With harmonic transition-state theory on RPBE//rev-vdW-DF2, we obtain for the decomposition of surface-bound CHCO to surface-bound CHC and oxygen adatom on Mo(110) a base-10 logarithm of the forward reaction rate constant in s⁻¹ at 200 °C of 3.9, a base-10 logarithm of the forward reaction rate constant in s⁻¹ at 300 °C of 5.5, a base-10 logarithm of the forward reaction rate constant in s⁻¹ at 400 °C of 6.6 and a log10(k_rev/s⁻¹) at 300 °C, per site at unit coverages of -9.9.
With harmonic transition-state theory on RPBE//rev-vdW-DF2, we obtain for the reaction Ru(cymene)(tmm)* → Ru(cyclo[C(C(CH3)2)CHCHC(CH3)CHCH])(tmm)* + H* on Ru(0001) (cymene: p-cymene, tmm: trimethylenemethane) (remark: the reactant is unbound in this method, so this means little) a base-10 logarithm of the forward reaction rate constant in s⁻¹ at 200 °C of 9.8, a base-10 logarithm of the forward reaction rate constant in s⁻¹ at 300 °C of 10.3 and a base-10 logarithm of the forward reaction rate constant in s⁻¹ at 400 °C of 10.7.